Simulation summary

According to r²SCAN, aluminum nitride (AlN) [R3m] (uniaxial [0001] strain of +1.6%, laterally clamped) has an average nearest-neighbour interatomic distance of 1.896 Å, a shortest bond length from N to its first coordination sphere of 1.894 Å and a longest N bond length in the first coordination shell of 1.917 Å.

According to r²SCAN, BiHfZn [I4/mmm] (lattice fixed to that of TiZnBi) has an average nearest-neighbour interatomic distance of 2.787 Å and a ⟨d<sub>NN</sub>⟩ (Hf site, 12-fold coordination) of 2.965 Å.

According to r²SCAN, AlGa<sub>2</sub>Ni<sub>2</sub> [P-3m1] (+1% biaxial strain parallel to (0001), zero out-of-plane strain) has an average nearest-neighbour interatomic distance of 2.415 Å, a shortest bond length from Ga to its first coordination sphere of 2.409 Å and a longest Ga bond length in the first coordination shell of 2.908 Å.

According to HSE, AuLaO<sub>2</sub> [R-3m] (+1.5% biaxial strain parallel to (0001), zero out-of-plane strain) has an average nearest-neighbour interatomic distance of 2.123 Å, a shortest bond length from Au to its first coordination sphere of 2.009 Å and a longest Au bond length in the first coordination shell of 2.009 Å.

According to r²SCAN, LiLu2NbO6 [R3] (on the lattice of LiSc2NbO6) has an average nearest-neighbour interatomic distance of 1.981 Å and a ⟨d<sub>NN</sub>⟩ (Lu site, 6-fold coordination) of 2.197 Å.

According to HSE, CdIn4P4Se [R3m] (+1.2% shear strain between [1-100] and [11-20]) has an average nearest-neighbour interatomic distance of 2.551 Å, a shortest bond length from P to its first coordination sphere of 2.516 Å and a longest P bond length in the first coordination shell of 2.577 Å.

According to HSE, AuO<sub>4</sub>Sb [I-4] has an average nearest-neighbour interatomic distance of 1.909 Å, a c-axis lattice parameter of 4.809 Å and a ⟨d<sub>NN</sub>⟩ (Sb site, 4-fold coordination) of 1.896 Å.

According to r²SCAN, BBiS<sub>4</sub>Sr [C2/m] (+2.4% biaxial strain parallel to (100), zero out-of-plane strain) has an average nearest-neighbour interatomic distance of 2.192 Å, a shortest bond length from B to its first coordination sphere of 1.798 Å and a longest B bond length in the first coordination shell of 1.814 Å.

At the r²SCAN level, Na2TlNbO4 [I-42m] (-3% biaxial strain in the (001) plane, other dimensions held) shows an average nearest-neighbour interatomic distance of 2.059 Å, a shortest bond length from Na to its first coordination sphere of 2.246 Å and a longest Na bond length in the first coordination shell of 2.246 Å.

At the GGA-PBEsol level, tantalum(V) oxide (Ta<sub>2</sub>O<sub>5</sub>) [C2/m] (remark: doubtful) shows an average nearest-neighbour interatomic distance of 1.878 Å, an a of 8.556 Å, a c-axis lattice parameter of 5.792 Å and a lattice angle β of the conventional cell of 131.2 degrees.

According to r²SCAN, SeSr<sub>9</sub>Te<sub>2</sub> [C2/m] (lattice fixed to that of Ba<sub>9</sub>Te<sub>2</sub>Se) has an average nearest-neighbour interatomic distance of 3.645 Å and a mean first-shell distance ⟨R⟩ for the Sr site of 4.309 Å.

At the r²SCAN level, BaGe<sub>2</sub>LaZn<sub>2</sub> [P-3m1] (lattice fixed to that of BaLaZn<sub>2</sub>Si<sub>2</sub>) shows an average nearest-neighbour interatomic distance of 2.772 Å and a ⟨d<sub>NN</sub>⟩ (Ge site, 3-fold coordination) of 2.466 Å.

According to GGA-PBEsol, Al<sub>3</sub>Ga<sub>4</sub>N<sub>7</sub> [R3m] (lattice fixed to that of Sc<sub>4</sub>Al<sub>3</sub>N<sub>7</sub>) has an average nearest-neighbour interatomic distance of 2.139 Å and a ⟨d<sub>NN</sub>⟩ (Ga site, 6-fold coordination) of 2.171 Å.

According to GGA-PBEsol, Ga3AlN3As [Pm] (on the lattice of In3AlN3As) has an average nearest-neighbour interatomic distance of 2.027 Å and a mean first-shell distance ⟨R⟩ for the Ga site of 2.006 Å.

According to r²SCAN, CoMnTe [F-43m] (uniaxial [111] strain of +3%, laterally clamped) has an average nearest-neighbour interatomic distance of 2.545 Å, a shortest bond length from Mn to its first coordination sphere of 2.544 Å and a longest Mn bond length in the first coordination shell of 2.593 Å.

According to GGA-PBEsol, PbSnAs2 [I-42d] (on the lattice of CdSnAs2) has an average nearest-neighbour interatomic distance of 2.578 Å and a ⟨d<sub>NN</sub>⟩ (Pb site, 4-fold coordination) of 2.743 Å.

At the r²SCAN level, AgCu2Zn4 [I4/mmm] (on the lattice of MgCu2Zn4) shows an average nearest-neighbour interatomic distance of 2.544 Å and a ⟨d<sub>NN</sub>⟩ (Ag site, 20-fold coordination) of 3.121 Å.

At the r²SCAN level, Al<sub>3</sub>CuTi<sub>2</sub> [Cmmm] (lattice fixed to that of Ti<sub>2</sub>PtAl<sub>3</sub>) shows an average nearest-neighbour interatomic distance of 2.742 Å and a ⟨d<sub>NN</sub>⟩ (Cu site, 12-fold coordination) of 2.774 Å.

According to r²SCAN, CaPPd<sub>2</sub>Si [I4mm] (lattice fixed to that of CaPd<sub>2</sub>PAs) has an average nearest-neighbour interatomic distance of 2.532 Å and a ⟨d<sub>NN</sub>⟩ (Si site, 5-fold coordination) of 2.431 Å.

At the r²SCAN level, cubic HfV<sub>2</sub> (lattice fixed to that of TaV<sub>2</sub>) shows an average nearest-neighbour interatomic distance of 2.655 Å and a ⟨d<sub>NN</sub>⟩ (Hf site, 16-fold coordination) of 2.976 Å.

According to r²SCAN+D3(BJ), GeInSbSe [P3m1] (lattice fixed to that of GeGaSbSe) has an average nearest-neighbour interatomic distance of 2.598 Å and a ⟨d<sub>NN</sub>⟩ (In site, 4-fold coordination) of 2.609 Å.

At the r²SCAN+rVV10 level, PbS<sub>2</sub>Sn [P6<sub>3</sub>mc] (lattice fixed to that of CdSnS<sub>2</sub>) shows an average nearest-neighbour interatomic distance of 2.682 Å and a ⟨d<sub>NN</sub>⟩ (Pb site, 4-fold coordination) of 2.716 Å.

According to r²SCAN+D3(BJ), δ-Sb<sub>2</sub>Te (+3% biaxial strain parallel to (0001), zero out-of-plane strain) has an average nearest-neighbour interatomic distance of 3.021 Å, a shortest bond length from Te to its first coordination sphere of 3.041 Å and a longest Te bond length in the first coordination shell of 3.209 Å.

At the r²SCAN level, S<sub>2</sub>SeY<sub>2</sub> [Immm] (lattice fixed to that of Sc<sub>2</sub>S<sub>2</sub>Se) shows an average nearest-neighbour interatomic distance of 2.590 Å and a ⟨d<sub>NN</sub>⟩ (Y site, 6-fold coordination) of 2.645 Å.

At the GGA-PBEsol level, ZrGe2C3 [Imm2] (on the lattice of ZrSi2C3) shows an average nearest-neighbour interatomic distance of 1.946 Å and a ⟨d<sub>NN</sub>⟩ (Ge site, 4-fold coordination) of 1.926 Å.

According to r²SCAN, NiAs-type titanium arsenide (+1.5% [11-20]/[1-100] shear strain) has an average nearest-neighbour interatomic distance of 2.598 Å, a shortest bond length from Ti to its first coordination sphere of 2.598 Å and a longest Ti bond length in the first coordination shell of 2.607 Å.

At the r²SCAN level, Mg<sub>3</sub>O<sub>4</sub>Sr [Cmmm] (lattice fixed to that of CaMg<sub>3</sub>O<sub>4</sub>) shows an average nearest-neighbour interatomic distance of 2.120 Å and a ⟨d<sub>NN</sub>⟩ (Sr site, 6-fold coordination) of 2.326 Å.

At the r²SCAN level, Cu6MgAl [P-6m2] (on the lattice of Cu6ZnAl) shows an average nearest-neighbour interatomic distance of 2.533 Å and a ⟨d<sub>NN</sub>⟩ (Mg site, 12-fold coordination) of 2.581 Å.

At the r²SCAN level, Hg2Zn3S2Te3 [R3m] (+1% biaxial strain in the (10-10) plane, other dimensions held) shows an average nearest-neighbour interatomic distance of 2.519 Å, a shortest bond length from Te to its first coordination sphere of 2.640 Å and a longest Te bond length in the first coordination shell of 2.827 Å.

At the r²SCAN level, Ta<sub>2</sub>TiW [Fm-3m] (lattice fixed to that of Ta<sub>2</sub>WRu) shows an average nearest-neighbour interatomic distance of 2.762 Å and a ⟨d<sub>NN</sub>⟩ (Ti site, 8-fold coordination) of 2.762 Å.

According to r²SCAN+rVV10, GaGe<sub>2</sub>SbSe<sub>5</sub> [P3m1] (lattice fixed to that of ScGe<sub>2</sub>SbSe<sub>5</sub>) has an average nearest-neighbour interatomic distance of 2.645 Å and a ⟨d<sub>NN</sub>⟩ (Ga site, 6-fold coordination) of 2.673 Å.

At the r²SCAN level, TiTaMnNi [F-43m] (+1% biaxial strain in the (001) plane, other dimensions held) shows an average nearest-neighbour interatomic distance of 2.627 Å, a shortest bond length from Ti to its first coordination sphere of 2.627 Å and a longest Ti bond length in the first coordination shell of 2.627 Å.